Calculated properties

hydroxylated monoclinic HfO2(-111), with 2.3 terminal OH and 2.3 bridging OH per nm², inhibitor layer of (dimethylamino)trimethylsilane (bound by SiMe3(NMe2) + H* → SiC3H9* + C2H7N), 1.31 nm² cell / HSE06-D3(BJ)//r²SCAN+rVV10 (remark: r2SCAN+rVV10 missed its lab check on layers' densities and losses) / saturation coverage, until sites run out or further molecules gain over 0.5 eV less than the first: 3.1 molecules per nm²